Relaxed structures from a DFT study of SiH3I adsorbed on Sc/Si-terminated ScSi(010) (axes c < a < b)

They can include metastable forms and reference structures, such as a clean host or a free molecule. Learned potentials proposed many of the starting structures, and made any amorphous part.

A slab (H3ISc32Si33), relaxed in rev-vdW-DF2 with the first 32 atoms held:
69
Lattice="10.8048 0 0 -0.896 10.7675 0 0 0 25" pbc="T T F"
Sc 0.619 0.673 6
Sc 6.022 0.673 6
Sc 3.096 3.365 6
Sc 8.499 3.365 6
Sc 0.171 6.057 6
Sc 5.574 6.057 6
Sc 2.648 8.749 6
Sc 8.051 8.749 6
Si 3.321 0.673 6.562
Si 8.723 0.673 6.562
Si 0.395 3.365 6.562
Si 5.798 3.365 6.562
Si 2.873 6.057 6.562
Si 8.275 6.057 6.562
Si -0.053 8.749 6.562
Si 5.35 8.749 6.562
Si 4.559 2.019 8.182
Si 9.961 2.019 8.182
Si 1.634 4.711 8.182
Si 7.036 4.711 8.182
Si 4.111 7.403 8.182
Si 9.514 7.403 8.182
Si 1.186 10.095 8.182
Si 6.588 10.095 8.182
Sc 1.858 2.019 8.744
Sc 7.26 2.019 8.744
Sc 4.335 4.711 8.744
Sc 9.738 4.711 8.744
Sc 1.41 7.403 8.744
Sc 6.812 7.403 8.744
Sc 3.887 10.095 8.744
Sc 9.289 10.095 8.744
Sc 4.567 2.013 10.94
Sc 9.972 2.026 10.948
Sc 1.626 4.72 10.934
Sc 4.102 7.392 10.946
Sc 9.501 7.412 10.924
Sc 1.197 10.108 10.948
Sc 6.601 10.084 10.922
Sc 7.025 4.7 10.951
Si 1.861 2.018 11.5
Si 7.271 2.016 11.496
Si 4.335 4.709 11.497
Si 9.723 4.714 11.503
Si 1.403 7.417 11.5
Si 6.8 7.387 11.509
Si 3.891 10.082 11.496
Si 9.304 10.104 11.507
Si 3.085 3.378 13.049
Si 6.067 0.631 13.073
Si 0.134 6.092 13.095
Si 0.648 0.689 13.174
Si 8.485 3.362 13.168
Si 5.548 6.027 13.177
Si 8.053 8.746 13.155
Si 2.65 8.758 13.163
Sc 8.737 0.668 13.591
Sc 8.261 6.057 13.601
Sc 5.354 8.735 13.591
Sc -0.052 8.755 13.597
Sc 3.399 0.735 13.722
Sc 5.74 3.282 13.724
Sc 0.426 3.424 13.672
Sc 2.795 6.013 13.682
H 2.341 5.958 15.72
Si 1.253 4.852 15.975
I 4.601 1.986 16.155
H 0.215 5.767 16.591
H 1.933 4.226 17.167

A slab (H3ISc32Si33), relaxed in rev-vdW-DF2 with the first 32 atoms held:
69
Lattice="10.8048 0 0 -0.896 10.7675 0 0 0 25" pbc="T T F"
Sc 0.619 0.673 6
Sc 6.022 0.673 6
Sc 3.096 3.365 6
Sc 8.499 3.365 6
Sc 0.171 6.057 6
Sc 5.574 6.057 6
Sc 2.648 8.749 6
Sc 8.051 8.749 6
Si 3.321 0.673 6.562
Si 8.723 0.673 6.562
Si 0.395 3.365 6.562
Si 5.798 3.365 6.562
Si 2.873 6.057 6.562
Si 8.275 6.057 6.562
Si -0.053 8.749 6.562
Si 5.35 8.749 6.562
Si 4.559 2.019 8.182
Si 9.961 2.019 8.182
Si 1.634 4.711 8.182
Si 7.036 4.711 8.182
Si 4.111 7.403 8.182
Si 9.514 7.403 8.182
Si 1.186 10.095 8.182
Si 6.588 10.095 8.182
Sc 1.858 2.019 8.744
Sc 7.26 2.019 8.744
Sc 4.335 4.711 8.744
Sc 9.738 4.711 8.744
Sc 1.41 7.403 8.744
Sc 6.812 7.403 8.744
Sc 3.887 10.095 8.744
Sc 9.289 10.095 8.744
Sc 4.538 2.005 10.947
Sc 9.965 2.029 10.927
Sc 1.65 4.717 10.935
Sc 7.046 4.715 10.927
Sc 4.127 7.396 10.938
Sc 9.518 7.419 10.935
Sc 1.178 10.11 10.938
Sc 6.576 10.072 10.947
Si 1.845 2.036 11.519
Si 7.246 2.004 11.482
Si 4.348 4.705 11.52
Si 9.761 4.736 11.473
Si 1.418 7.412 11.477
Si 6.83 7.392 11.519
Si 3.881 10.088 11.483
Si 9.282 10.107 11.52
Si 8.513 3.38 13.003
Si 0.198 6.086 13.107
Si 2.651 8.751 13.147
Si 5.979 0.626 13.176
Si 0.616 0.695 13.159
Si 3.079 3.372 13.179
Si 5.596 6.055 13.159
Si 8.059 8.732 13.179
Sc 3.315 0.67 13.59
Sc 8.688 0.722 13.637
Sc 5.849 3.335 13.636
Sc 2.878 6.073 13.584
Sc 5.347 8.742 13.59
Sc -0.037 8.755 13.584
Sc 0.332 3.412 13.691
Sc 8.328 5.997 13.692
H 8.891 1.336 15.508
Si 7.574 2.36 15.532
H 6.446 3.588 15.505
I 9.418 4.362 16.262
H 7.218 1.973 16.944

A slab (H3ISc32Si33), relaxed in rev-vdW-DF2 with the first 32 atoms held:
69
Lattice="10.8048 0 0 -0.896 10.7675 0 0 0 25" pbc="T T F"
Sc 0.619 0.673 6
Sc 6.022 0.673 6
Sc 3.096 3.365 6
Sc 8.499 3.365 6
Sc 0.171 6.057 6
Sc 5.574 6.057 6
Sc 2.648 8.749 6
Sc 8.051 8.749 6
Si 3.321 0.673 6.562
Si 8.723 0.673 6.562
Si 0.395 3.365 6.562
Si 5.798 3.365 6.562
Si 2.873 6.057 6.562
Si 8.275 6.057 6.562
Si -0.053 8.749 6.562
Si 5.35 8.749 6.562
Si 4.559 2.019 8.182
Si 9.961 2.019 8.182
Si 1.634 4.711 8.182
Si 7.036 4.711 8.182
Si 4.111 7.403 8.182
Si 9.514 7.403 8.182
Si 1.186 10.095 8.182
Si 6.588 10.095 8.182
Sc 1.858 2.019 8.744
Sc 7.26 2.019 8.744
Sc 4.335 4.711 8.744
Sc 9.738 4.711 8.744
Sc 1.41 7.403 8.744
Sc 6.812 7.403 8.744
Sc 3.887 10.095 8.744
Sc 9.289 10.095 8.744
Sc 4.566 1.998 10.935
Sc 9.971 2.042 10.938
Sc 1.612 4.7 10.938
Sc 7.03 4.722 10.934
Sc 4.101 7.394 10.929
Sc 9.502 7.408 10.934
Sc 1.207 10.089 10.935
Sc 6.597 10.106 10.929
Si 1.87 2.009 11.503
Si 7.264 2.027 11.493
Si 4.323 4.698 11.469
Si 9.719 4.728 11.518
Si 1.403 7.399 11.494
Si 6.8 7.415 11.542
Si 9.302 10.108 11.469
Si 3.909 10.075 11.56
Si 0.64 0.67 13.15
Si 6.065 0.688 13.142
Si 3.102 3.346 13.15
Si 5.519 6.025 13.085
Si 2.638 8.705 13.143
Si 8.078 8.806 13.085
Si 8.492 3.389 13.165
Si 0.147 6.062 13.165
Sc 8.744 0.691 13.585
Sc 0.396 3.365 13.582
Sc 5.793 3.365 13.59
Sc 2.857 6.035 13.585
Sc -0.053 8.753 13.59
Sc 3.37 0.629 13.681
Sc 8.206 6.12 13.729
Sc 5.373 8.727 13.797
H 3.792 0.252 15.655
Si 4.044 9.963 15.925
I 7.054 7.181 16.174
H 5.726 0.098 16.854
H 3.215 9.114 16.869

A slab (H3ISc32Si33), relaxed in rev-vdW-DF2 with the first 32 atoms held:
69
Lattice="10.8048 0 0 -0.896 10.7675 0 0 0 25" pbc="T T F"
Sc 0.619 0.673 6
Sc 6.022 0.673 6
Sc 3.096 3.365 6
Sc 8.499 3.365 6
Sc 0.171 6.057 6
Sc 5.574 6.057 6
Sc 2.648 8.749 6
Sc 8.051 8.749 6
Si 3.321 0.673 6.562
Si 8.723 0.673 6.562
Si 0.395 3.365 6.562
Si 5.798 3.365 6.562
Si 2.873 6.057 6.562
Si 8.275 6.057 6.562
Si -0.053 8.749 6.562
Si 5.35 8.749 6.562
Si 4.559 2.019 8.182
Si 9.961 2.019 8.182
Si 1.634 4.711 8.182
Si 7.036 4.711 8.182
Si 4.111 7.403 8.182
Si 9.514 7.403 8.182
Si 1.186 10.095 8.182
Si 6.588 10.095 8.182
Sc 1.858 2.019 8.744
Sc 7.26 2.019 8.744
Sc 4.335 4.711 8.744
Sc 9.738 4.711 8.744
Sc 1.41 7.403 8.744
Sc 6.812 7.403 8.744
Sc 3.887 10.095 8.744
Sc 9.289 10.095 8.744
Sc 4.557 2.014 10.948
Sc 9.948 2.042 10.936
Sc 1.635 4.718 10.94
Sc 7.051 4.69 10.949
Sc 4.097 7.405 10.932
Sc 9.535 7.394 10.944
Sc 6.572 10.105 10.933
Sc 1.199 10.09 10.951
Si 6.772 7.352 11.442
Si 9.324 10.142 11.44
Si 1.855 2.02 11.501
Si 7.26 2.017 11.525
Si 4.34 4.706 11.51
Si 9.738 4.716 11.527
Si 1.415 7.409 11.506
Si 3.881 10.089 11.512
Si 8.052 8.731 12.833
Si 0.588 0.708 13.09
Si 5.974 0.695 13.126
Si 0.207 6.067 13.142
Si 2.675 8.722 13.125
Si 3.092 3.348 13.17
Si 8.496 3.365 13.213
Si 5.591 6.059 13.171
Sc 0.397 3.374 13.602
Sc 5.787 3.37 13.606
Sc 2.895 6.05 13.595
Sc 8.676 0.546 13.701
Sc 3.257 0.618 13.739
Sc 8.334 6.162 13.675
Sc 5.442 8.8 13.659
Sc -0.112 8.79 13.821
H 9.381 7.648 15.039
H 6.755 10.016 14.964
Si 8.213 8.98 15.212
H 7.292 8.012 15.935
I 1.355 10.203 16.203

A slab (H3ISc32Si33), relaxed in rev-vdW-DF2 with the first 32 atoms held:
69
Lattice="10.8048 0 0 -0.896 10.7675 0 0 0 25" pbc="T T F"
Sc 0.619 0.673 6
Sc 6.022 0.673 6
Sc 3.096 3.365 6
Sc 8.499 3.365 6
Sc 0.171 6.057 6
Sc 5.574 6.057 6
Sc 2.648 8.749 6
Sc 8.051 8.749 6
Si 3.321 0.673 6.562
Si 8.723 0.673 6.562
Si 0.395 3.365 6.562
Si 5.798 3.365 6.562
Si 2.873 6.057 6.562
Si 8.275 6.057 6.562
Si -0.053 8.749 6.562
Si 5.35 8.749 6.562
Si 4.559 2.019 8.182
Si 9.961 2.019 8.182
Si 1.634 4.711 8.182
Si 7.036 4.711 8.182
Si 4.111 7.403 8.182
Si 9.514 7.403 8.182
Si 1.186 10.095 8.182
Si 6.588 10.095 8.182
Sc 1.858 2.019 8.744
Sc 7.26 2.019 8.744
Sc 4.335 4.711 8.744
Sc 9.738 4.711 8.744
Sc 1.41 7.403 8.744
Sc 6.812 7.403 8.744
Sc 3.887 10.095 8.744
Sc 9.289 10.095 8.744
Sc 4.56 2.018 10.945
Sc 9.962 2.019 10.943
Sc 1.631 4.713 10.932
Sc 7.037 4.712 10.944
Sc 4.111 7.403 10.943
Sc 9.512 7.404 10.939
Sc 1.185 10.094 10.944
Sc 6.594 10.09 10.936
Si 1.857 2.019 11.491
Si 7.266 2.022 11.494
Si 4.335 4.712 11.491
Si 9.735 4.71 11.5
Si 1.41 7.405 11.5
Si 6.81 7.399 11.499
Si 3.885 10.089 11.494
Si 9.293 10.097 11.499
Si 6.044 0.653 13.112
Si 3.079 3.381 13.112
Si 0.628 0.679 13.168
Si 8.494 3.363 13.166
Si 5.569 6.047 13.168
Si 0.167 6.061 13.159
Si 8.054 8.746 13.159
Si 2.65 8.754 13.166
Sc 3.338 0.693 13.607
Sc 8.729 0.67 13.58
Sc 5.779 3.346 13.607
Sc 0.398 3.372 13.575
Sc 2.866 6.053 13.574
Sc 8.271 6.054 13.58
Sc 5.354 8.743 13.58
Sc -0.051 8.753 13.58
I 4.761 1.825 16.207
H 2.34 4.059 16.254
Si 3.072 3.366 17.361
H 2.162 2.518 18.18
H 3.828 4.325 18.213

A slab (H3ISc32Si33), relaxed in rev-vdW-DF2 with the first 32 atoms held:
69
Lattice="10.8048 0 0 -0.896 10.7675 0 0 0 25" pbc="T T F"
Sc 0.619 0.673 6
Sc 6.022 0.673 6
Sc 3.096 3.365 6
Sc 8.499 3.365 6
Sc 0.171 6.057 6
Sc 5.574 6.057 6
Sc 2.648 8.749 6
Sc 8.051 8.749 6
Si 3.321 0.673 6.562
Si 8.723 0.673 6.562
Si 0.395 3.365 6.562
Si 5.798 3.365 6.562
Si 2.873 6.057 6.562
Si 8.275 6.057 6.562
Si -0.053 8.749 6.562
Si 5.35 8.749 6.562
Si 4.559 2.019 8.182
Si 9.961 2.019 8.182
Si 1.634 4.711 8.182
Si 7.036 4.711 8.182
Si 4.111 7.403 8.182
Si 9.514 7.403 8.182
Si 1.186 10.095 8.182
Si 6.588 10.095 8.182
Sc 1.858 2.019 8.744
Sc 7.26 2.019 8.744
Sc 4.335 4.711 8.744
Sc 9.738 4.711 8.744
Sc 1.41 7.403 8.744
Sc 6.812 7.403 8.744
Sc 3.887 10.095 8.744
Sc 9.289 10.095 8.744
Sc 4.558 2.038 10.925
Sc 9.977 2.013 10.945
Sc 1.644 4.686 10.941
Sc 7.027 4.735 10.947
Sc 4.12 7.399 10.943
Sc 9.496 7.402 10.939
Sc 1.174 10.082 10.923
Sc 6.587 10.099 10.949
Si 1.875 2.003 11.526
Si 7.272 2.045 11.467
Si 4.345 4.714 11.548
Si 9.736 4.709 11.483
Si 1.41 7.385 11.457
Si 6.794 7.421 11.547
Si 3.872 10.094 11.479
Si 9.291 10.088 11.519
Si 6.008 0.712 12.987
Si 8.502 3.384 13.114
Si 0.175 6.047 13.143
Si 2.637 8.704 13.063
Si 0.64 0.658 13.16
Si 3.107 3.346 13.187
Si 5.568 6.095 13.221
Si 8.044 8.747 13.175
Sc 8.694 0.674 13.637
Sc 0.381 3.354 13.598
Sc 8.289 6.049 13.59
Sc 2.858 6.061 13.593
Sc -0.034 8.731 13.583
Sc 3.369 0.61 13.691
Sc 5.841 3.317 13.705
Sc 5.321 8.947 13.813
H 8.614 1.553 15.521
H 6.323 2.187 15.703
Si 7.181 0.878 15.817
I 3.444 10.236 16.201
H 7.319 0.807 17.319
